Calculated properties

gaseous InHF⁻, singlet, anion of: fluorohydridoindium by ωB97X-D3(BJ) → Hirshfeld charge of the indium atom -0.19 e, Hirshfeld charge of the hydrogen atom -0.30 e, Hirshfeld charge of the fluorine atom -0.51 e
gaseous InHBr⁻, singlet, anion of: bromohydridoindium by ωB97X-D3(BJ) → Hirshfeld charge of the indium atom -0.18 e, Hirshfeld charge of the hydrogen atom -0.28 e, Hirshfeld charge of the bromine atom -0.54 e